First-principles data

r2SCAN+rVV10 gives copper magnesium telluride (Cu2MgTe3) (P21/m) an average Bader volume per Cu atom of 14.5 Å³, an average Bader volume per Mg atom of 6.2 Å³ and an average Bader volume per Te atom of 37.7 Å³.
DFT-r2SCAN gives the Mössbauer hyperfine parameters of 193Ir in HfIrSn intermetallic (P-62m) an average isomer shift relative to Ir metal of 0.61 mm/s.
DFT-r2SCAN predicts that Nb3FeB7 (Cmcm) has a real part of the dielectric function at 633 nm of -7.5 and an optical dielectric constant (imaginary part, 633 nm) of 25.
DFT-r2SCAN predicts that Au5AlSn intermetallic (C2/c) has an electric field gradient V_zz at Al of 1.87 ×10²¹ V/m², a η_Q(Al) of 0.50, a magnitude of e²qQ/h at the Al site of 6.63 MHz, a highest NQR transition frequency for Al of 1.90 MHz, an electric field gradient V_zz at Sn of -21.0 ×10²¹ V/m² and a η_Q(Sn) of 0.93.